Computed values

rhombohedral F<sub>6</sub>PdSr [R-3, rhombohedral], neutral native Sr interstitial, supercell of 32 atoms by DFT (PBEsol) -> theoretical widest gap near the Fermi level 0.780 eV, theoretical gap between filled and empty levels 0.054 eV
orthorhombic PtSi [Pnma], Mg substituting for Pt, 1 in 16 by r²SCAN+SOC (remark: doubtful: it includes the strain energy of another functional's geometry) -> substitution energy 1.80 eV
monoclinic SeTe<sub>5</sub>Zn<sub>6</sub> [Cm, monoclinic], neutral missing Zn atom (site 3 of 6), 36 atoms per supercell, pure elements as reference by DFT (PBEsol) -> defect formation energy 2.18 eV
monoclinic S<sub>3</sub>TiV [P2<sub>1</sub>/m, monoclinic], P dopant on a S site (4-fold site), 1 out of 18 by r²SCAN+SOC (remark: doubtful: it includes the strain energy of another functional's geometry) -> substitution energy 1.41 eV
K3TaSe2Po2 [Fmm2], I substituting for Po, 1 in 8 by DFT (PBEsol) -> theoretical widest gap near the Fermi level 1.219 eV, theoretical gap between filled and empty levels 0.000 eV
Ga4P3Sb [Cm], (010) surface, 7.9 Å film by HSE06 hybrid DFT -> ionization energy 5.54 eV
tetragonal BaGe<sub>3</sub> [I4/mmm, tetragonal] by MACE-MPA-0 (machine-learned potential) -> energy of formation -0.30 eV/atom
H3CdSI3 [P1], sheet, 2 layers by HSE06+D3 -> theoretical band gap 3.08 eV